Simulation summary

| Formula | Space group | Method | Theoretical density [g/cm3] | Cohesive energy (E_coh) [eV per atom] |
|---|---|---|---|---|
| LiLa2SbO6 | C2/m | r2SCAN | 6.57 | 5.76 |